Simulation summary

[GGA-PBEsol] AgCl6InK2 in No. 225: bulk modulus B0 = 34 GPa